First-principles data

rhodium aluminide in Pm3̄m, no. 221, H atoms randomly occupying interstitial sites, 11.8 per 100 lattice sites, atoms at rest, averaged over directions by PBEsol + Kubo-Greenwood (remark: not checked against measurements) => residual resistivity 45.8 μΩ cm, residual resistivity per defect concentration 3.9 μΩ cm per % of sites
ruthenium metal in P6₃/mmc, no. 194, H atoms randomly occupying interstitial sites, 6.2 per 100 lattice sites, atoms at rest, averaged over directions by r2SCAN + Kubo-Greenwood on PBEsol geometries (remark: not checked against measurements) => residual resistivity 1.9 μΩ cm, residual resistivity per defect concentration 0.30 μΩ cm per % of sites
Al₃Lu in Pm3̄m, no. 221, randomly distributed substitutional Al on Lu sites, 5.8 per 100 lattice sites, or 23% of the Lu sites, atoms at rest, averaged over directions by r2SCAN + Kubo-Greenwood on PBEsol geometries (remark: not checked against measurements) => residual resistivity 40.6 μΩ cm, residual resistivity per defect concentration 7.0 μΩ cm per % of sites
tungsten carbide in P6̄m2, no. 187, randomly distributed substitutional Cl on C sites, 11.8 per 100 lattice sites, or 24% of the C sites, atoms at rest, averaged over directions by LDA + Kubo-Greenwood on PBEsol geometries (remark: not checked against measurements) => residual resistivity 112 μΩ cm, residual resistivity per defect concentration 9.5 μΩ cm per % of sites
rhodium silicide in Pnma, no. 62, random distribution of silicon vacancies, 3.0 per 100 lattice sites, or 6% of the Si sites, atoms at rest, averaged over directions by PBEsol + Kubo-Greenwood (remark: not checked against measurements; may be somewhat high, as the method gives the perfect crystal a resistivity too; the host has few or slow carriers, so it may be off severalfold) => residual resistivity 155 μΩ cm, residual resistivity per defect concentration 52 μΩ cm per % of sites
TaN in P-6m2, randomly placed N vacancies, 11.8 per 100 lattice sites, or 24% of the N sites, atoms at rest, averaged over directions by PBEsol + Kubo-Greenwood (remark: not checked against measurements; unreliable and perhaps mostly an artifact, as the method gives even the perfect crystal a sizable resistivity; the host has few or slow carriers, so it may be off severalfold) => residual resistivity 476 μΩ cm, residual resistivity per defect concentration 40 μΩ cm per % of sites
YAl in Cmcm, randomly placed Y atoms on Al sites, 6.2 per 100 lattice sites, or 12% of the Al sites, atoms at rest, averaged over directions by r2SCAN + Kubo-Greenwood on PBEsol geometries (remark: not checked against measurements; even the perfect host changes shape in PBEsol, so it may not keep this structure; a cell changed shape, which a film might not allow) => residual resistivity 164 μΩ cm, residual resistivity per defect concentration 26 μΩ cm per % of sites
a-Al₃Zr, melt-quenched, atoms at rest by PBEsol + Kubo-Greenwood (remark: the same calculation in r2SCAN missed its lab check on glasses; a learned potential made the glass) => residual resistivity 162 μΩ cm